First-principles data

Compound  Space group  System  Functional  Result
CaAg2Ge2  I4/mmm  +2% uniaxial strain along [110]  revTPSS  electronic density of states near the Fermi level (within about 0.2 eV) 0.293 states/eV per atom
W5Mo4  I4/mmm  -3% biaxial strain in the (100) plane  optB88-vdW  electronic density of states near the Fermi level (within about 0.2 eV) 0.558 states/eV per atom
Nb4C2SeSTe2  Cm  -  r2SCAN+D3(BJ)  electronic density of states near the Fermi level (within about 0.2 eV) 0.161 states/eV per atom
Zr4InO2Se  P-6m2  -  WC  electronic density of states near the Fermi level (within about 0.2 eV) 0.639 states/eV per atom
Hf2CSb  R-3m  cell parameters taken from Ti2CSb  LDA  electronic density of states near the Fermi level (within about 0.2 eV) 0.499 states/eV per atom; average Fermi velocity 5.516 10⁵ m/s
La2CaAl  P4/mmm  -  PBEsol+SOC  electronic density of states near the Fermi level (within about 0.2 eV) 1.568 states/eV per atom; average Fermi velocity 2.262 10⁵ m/s
CuCa2Sr  P4mm  -  r²SCAN  electronic density of states near the Fermi level (within about 0.2 eV) 0.904 states/eV per atom; average Fermi velocity 3.582 10⁵ m/s; direction-averaged Drude plasma frequency 3.615 eV; intraband plasma energy for polarisation parallel to the basal plane 3.457 eV; Drude plasma frequency for light polarized along c 3.912 eV; ρ × λ (directional average) 19.49 10⁻¹⁶ Ω m²
tin ditelluride (SnTe2)  P63/mmc  cell parameters taken from TiTe2  LDA  electronic density of states near the Fermi level (within about 0.2 eV) 0.741 states/eV per atom